Simulation summary

| compound | symmetry | theory | bulk modulus B [GPa] |
|---|---|---|---|
| Ni8Zn | P-1 | r2SCAN+rVV10 | 213 |
| MgNi3Rh3P4 | P-6m2, No. 187 | DFT-r2SCAN | 203 |
| Zr6CoAl2 | P-62m, No. 189 | DFT-r2SCAN | 109 |
| Zr2N | P-3m1, No. 164 | DFT-r2SCAN | 160 |